We ran DFT (r2SCAN) on N on Si's site with added H near the interface of pseudomorphic Si0.75Ge0.25 on Si(001) (3.7 Å into the Si from interface 1) (remark: one site in one model; not checked against measurements) and found that its binding energy (positive if bound) relative to interstitial H 6.8 Å into the Si (Fermi level at the VBM of Si0.75Ge0.25) is 1.92 eV, its binding energy (positive if bound) relative to interstitial H 6.8 Å into the Si (Fermi level at mid-gap of Si0.75Ge0.25) is 2.20 eV and its binding energy (positive if bound) relative to interstitial H 6.8 Å into the Si (Fermi level at the CBM of Si0.75Ge0.25) is 1.79 eV.
We ran r2SCAN on HSE06 geometries on germanium at a substitutional site complexed with zinc at a substitutional site (Ge_Si–Zn_Si) in elemental silicon (Si) (charge 0, spin 1, about Cs symmetry, nucleus: Ge with 3 Si at 2.37 to 2.40 Å and 1 Zn at 2.50 Å, part of the defect and with the most spin) (remark: the ground state is unsure) and found that its Voronoi spin population of the atom is 0.225 electrons.